| Crystal | Symmetry | System | experiment | Theory | Remark | Result |
|---|---|---|---|---|---|---|
| HoAgTe2 | P-421m | at 300 K | - | r2SCAN+rVV10 | - | ω at 50% κ_ph accumulation (100 nm grains) 32 cm^-1; ω at 90% κ_ph accumulation (100 nm grains) 90 cm^-1 |
| Sr2CaSe3 | Immm, no. 71 | T = 300 K | - | r2SCAN+rVV10 | - | lattice thermal conductivity along the a axis 9.4 W/m·K; lattice thermal conductivity along the b axis 9.9 W/m·K; c-axis lattice thermal conductivity 8.4 W/m·K |
| Sr6GaN5 | P63/mcm, no. 193 | mobile electrons | - | r2SCAN with spin–orbit coupling | The undoped crystal's own electrons and holes change the coefficient by 10 μV/K or more up to 10¹⁸ per cm³ at 600 K and up to 10¹⁹ at 900 K, and the second set's often at heavier doping and lower temperature too. Those values hang on the gap, and on giving electrons and holes the same relaxation time. r2SCAN usually makes a gap too narrow. HSE06 gives these bands a gap of 1.17 eV | Seebeck coefficient at 900 K and a carrier concentration of 1e+18 cm⁻³ -308 uV/K; Seebeck coefficient at 900 K and a carrier concentration of 1e+19 cm⁻³ -281 uV/K; Seebeck coefficient at 900 K and a carrier concentration of 1e+20 cm⁻³ -136 uV/K |
| Sr4Sn4O11 | Pm, no. 6 | mobile electrons | - | r2SCAN with spin–orbit coupling | The undoped crystal's own electrons and holes change the coefficient by 10 μV/K or more up to 10¹⁹ per cm³ at 600 K and up to 10¹⁹ at 900 K, and the second set's often at heavier doping and lower temperature too. Those values hang on the gap, and on giving electrons and holes the same relaxation time. r2SCAN usually makes a gap too narrow. HSE06 gives these bands a gap of 0.64 eV | Seebeck coefficient at 600 K and a carrier concentration of 1e+18 cm⁻³ -217 uV/K; Seebeck coefficient at 600 K and a carrier concentration of 1e+19 cm⁻³ -250 uV/K; Seebeck coefficient at 600 K and a carrier concentration of 1e+20 cm⁻³ -103 uV/K |
| moganite (SiO2) | C2/c | - | SiO2 (amorphous): electronic permittivity 2.25, refractive index 1.46 (glass); SiO2 (quartz, P3121): size of the birefringence 0.009 (approximate value) | r2SCAN meta-GGA | - | optical dielectric constant 2.37; ε_ionic 2.03; refractive index (RI) 1.54; birefringence Δn 0.012; below-bandgap Fresnel reflectance 0.045; electronic contribution to the polarizability 2.85 Å³ per formula unit |
| Bi2GeSe4 | R-3m, no. 166 | mobile electrons | - | HSE06 with spin–orbit coupling | - | highest power factor normalised by the relaxation time at 300 K 1.8 ×10¹⁰ W/(m K² s); highest power factor normalised by the relaxation time at 600 K 7.9 ×10¹⁰ W/(m K² s); highest power factor normalised by the relaxation time at 900 K 24 ×10¹⁰ W/(m K² s) |
| breyite (calcium metasilicate) | - | T = 300 K | - | r2SCAN meta-GGA | - | ω at 50% κ_ph accumulation 69 cm^-1; ω at 90% κ_ph accumulation 200 cm^-1 |
| kotoite-type cadmium orthoborate | - | mobile electrons | - | r2SCAN with spin–orbit coupling | - | Seebeck coefficient at 300 K and a carrier concentration of 1e+18 cm⁻³ -368 uV/K; Seebeck coefficient at 300 K and a carrier concentration of 1e+19 cm⁻³ -181 uV/K; Seebeck coefficient at 300 K and a carrier concentration of 1e+20 cm⁻³ -53 uV/K |
| Na5Er4Si4O16F | I-4, no. 82 | - | - | r2SCAN meta-GGA | - | vibrational free energy at 50 K 73 meV per atom; vibrational free energy at 100 K 71 meV per atom; vibrational free energy at 200 K 61 meV per atom; vibrational free energy at 298 K 45 meV per atom; vibrational free energy at 600 K -42 meV per atom; vibrational free energy at 1000 K -211 meV per atom |
| MgPt5As | P4/mmm, no. 123 | - | - | PBEsol with spin–orbit coupling | - | ħω_max 36 meV |
| SrCa3Se4 | P4/mmm, no. 123 | T = 300 K | - | r2SCAN+rVV10 | - | median mean free path of heat carriers 32 nm; median group velocity v_g of the heat carriers 2.4 km s⁻¹; median relaxation time of heat-carrying phonons 13 ps |
| Hg2GeSe4 | I-4, no. 82 | - | - | r2SCAN meta-GGA | signs depend on the cell's orientation | d14 (SHG) 120 pm/V; d31 (SHG) -38.6 pm/V |
| CuSi2P3 | Cc | - | - | r2SCAN with spin–orbit coupling | The undoped crystal's own electrons and holes change the coefficient by 10 μV/K or more up to 10¹⁸ per cm³ at 600 K and up to 10¹⁹ at 900 K, and the second set's often at heavier doping and lower temperature too. Those values, of which some even have their sign reversed, hang on the gap, and on giving electrons and holes the same relaxation time. r2SCAN usually makes a gap too narrow. HSE06 gives these bands a gap of 0.98 eV | relaxation-time-normalized conductivity at 300 K (undoped, third-highest principal value) 6.1e-05 ×10¹⁸ per Ω m s; relaxation-time-normalized conductivity at 600 K (undoped, third-highest principal value) 0.032 ×10¹⁸ per Ω m s; relaxation-time-normalized conductivity at 900 K (undoped, third-highest principal value) 0.32 ×10¹⁸ per Ω m s |
| La4Ge3S12 | R3c | - | - | r2SCAN meta-GGA | - | 1D u_rms(La) at 0 K 0.041 angstrom; 1D u_rms(Ge) at 0 K 0.041 angstrom; 1D u_rms(S) at 0 K 0.055 angstrom |
| BaTi6O13 | P-1 | holes | - | HSE06 with spin–orbit coupling | - | Seebeck coefficient at 300 K and a carrier concentration of 1e+18 cm⁻³ 635 uV/K; Seebeck coefficient at 300 K and a carrier concentration of 1e+19 cm⁻³ 438 uV/K; Seebeck coefficient at 300 K and a carrier concentration of 1e+20 cm⁻³ 246 uV/K; Seebeck coefficient at 300 K and a carrier concentration of 1e+21 cm⁻³ 95 uV/K |
| BeZnSi2P4 | I-4 | - | - | r2SCAN with spin–orbit coupling | - | intrinsic electron or hole concentration at 900 K 9.8e+15 per cm³ |